DFT results

HfZr$_{2}$TiO$_{8}$ (Pm), neutral lithium interstitial, 24-site supercell, all Δμ = 0 relative to the elemental phases; MACE-MPA-0+D3(BJ) (machine-learned potential); formation enthalpy -0.1 eV
SiGe$_{2}$N$_{4}$ (I$\bar{4}$2d), neutral nitrogen self-interstitial, 28-site supercell, all Δμ = 0 relative to the elemental phases; r²SCAN; formation enthalpy 4.5 eV
Ge$_{3}$Si (P6$_{3}$mc), neutral germanium vacancy (next to 1 Ge and 3 Si), 32-atom simulation cell, Ge-rich chemical potentials; PET-OMat-S (machine-learned potential); formation enthalpy 2.4 eV
Zr3NbC4 (R-3m), neutral Zr-on-Nb antisite, 32-atom cell, from the pure elements; PET-MAD-S 1.6 (machine-learned potential); formation enthalpy -0.7 eV
Ge$_{3}$C (P6$_{3}$mc), neutral germanium vacancy (next to 3 C), 32-atom simulation cell, Ge-rich chemical potentials; PET-MAD-S 1.6 (machine-learned potential); formation enthalpy 0.7 eV
MoRuN$_{2}$ (P6$_{3}$/mmc), neutral ruthenium vacancy, 32-site supercell, all Δμ = 0 relative to the elemental phases; PET-MAD-S 1.6 (machine-learned potential); formation enthalpy -3.3 eV
TiPt2Se6 (P-3m1), neutral Se vacancy (site 1 of 3), 36-atom cell, from the pure elements; PET-OMat-S (machine-learned potential) (remark: doubtful: it includes the strain energy of another functional's geometry); formation enthalpy 1.6 eV
Nb$_{2}$C (P$\bar{3}$m1), neutral hydrogen interstitial, -1% biaxial (0001) strain, 27-atom supercell, Nb-rich conditions; GGA-PBEsol; formation enthalpy -0.8 eV
In$_{2}$AlN$_{3}$ (Cmc2$_{1}$), neutral nitrogen vacancy (next to 2 Al and 2 In), 24-site supercell, all Δμ = 0 relative to the elemental phases; GGA-PBE; formation enthalpy 2.8 eV
MgZnO$_{2}$ (P3m1), neutral oxygen vacancy (next to 4 Zn), 32-site supercell, all Δμ = 0 relative to the elemental phases; GGA-PBEsol; formation enthalpy 3.9 eV
Ga$_{2}$PAs (R3m), neutral phosphorus self-interstitial, 32-site supercell, all Δμ = 0 relative to the elemental phases; GGA-PBEsol; formation enthalpy 3.5 eV
Ga$_{3}$Al$_{2}$As$_{2}$Sb$_{3}$ (Cm), neutral antimony-on-aluminum antisite (next to 4 Sb), 30-site supercell, all Δμ = 0 relative to the elemental phases; r²SCAN; formation enthalpy 2.2 eV
NaCl-type SnAs, neutral tin-on-arsenic antisite, 32-atom simulation cell, As-rich chemical potentials; GGA-PBEsol; formation enthalpy 0.7 eV
Sn$_{2}$Si$_{5}$Ge$_{7}$ (Imm2), neutral germanium-on-tin antisite, 28-site supercell, all Δμ = 0 relative to the elemental phases; GGA-PBEsol; formation enthalpy -0.2 eV
TaN (P$\bar{3}$m1), neutral tantalum vacancy, 36-atom simulation cell, N-rich chemical potentials; GGA-PBEsol; formation enthalpy 0.5 eV
TiHfCN (R3m), neutral carbon vacancy, 28-site supercell, all Δμ = 0 relative to the elemental phases; r²SCAN; formation enthalpy 1.8 eV